Calculated properties

Hg4SSe3 (space group C2/m) / MACE-MPA-0 (machine-learned potential) (remark: without LO-TO splitting) / top optical phonon: 158 cm⁻¹
MgGeSe3 (space group Pnma) / LAK / onset of strong absorption (10 per μm): 1.047 eV / reflectance at 589 nm: 37.35 % / refractive index at 589 nm: 2.990 / extinction coefficient at 589 nm: 1.781 / refractive index at 193 nm: 1.858 / extinction coefficient at 193 nm: 1.984